First-principles data

- 6-atom niobium cluster on the (111) surface of copper, energetically best arrangement flat on the substrate: r2SCAN+rVV10 closest Nb···Nb contact within the cluster 2.35 Å, shortest adsorbate–Cu(surface) distance 2.57 Å, cluster net charge from Bader analysis 1.94 e, sum of the Hirshfeld spin moments of the cluster atoms 0.0 μ_B, E<sub>adh</sub> (vs. isolated cluster at its as-adsorbed geometry, positive if bound) 13.57 eV